Calculated properties

perovskite SrTiO$_{3}$ with 1 Bi and 1 Na both substituting for Sr per 4 formula units, Pm-symmetry configuration, lowest in energy of those found, stress σ = 0 by r²SCAN+rVV10 (remark: not checked against measurements) → effective coordination number (ECoN) of Na 9.2, largest sodium shift from the ideal position 0.25 angstrom, ⟨Bi–X⟩ bond length 2.342 angstrom, shortest Bi–X bond (X = any bonded atom) 2.245 angstrom, effective coordination number (ECoN) of Bi 5.2, largest bismuth shift from the ideal position 0.51 angstrom
perovskite SrTiO3 with 1 La for Sr and 1 Na for Sr in 4 formula units, lowest arrangement found, stress-free, space group P1 by r²SCAN+rVV10 (remark: not checked against measurements; its symmetry isn't settled) → effective coordination number (ECoN) of Na 10.1, largest sodium shift from the ideal position 0.05 angstrom, ⟨La–X⟩ bond length 2.633 angstrom, shortest La–X bond (X = any bonded atom) 2.521 angstrom, effective coordination number (ECoN) of La 10.5, largest lanthanum shift from the ideal position 0.03 angstrom